First-principles data

Compound, Method, Remark, Result
gas-phase reaction SnMe3(iBu) → SnHMe3 + Me2C=CH2, transition-state theory on ωB97M(2)//PBE0-D3(BJ), not checked against measurements, log10 k∞ (s⁻¹) at 200 °C -20.6; log10 k∞ (s⁻¹) at 300 °C -14.7; log10 k∞ (s⁻¹) at 400 °C -10.5
Mo(OH)(a) → MoO(a) + H(a) on the Mo(321) facet, optB88-vdW//rev-vdW-DF2, the same calculation in rev-vdW-DF2 missed its lab check, E_a from the adsorbed reactant 0.93 eV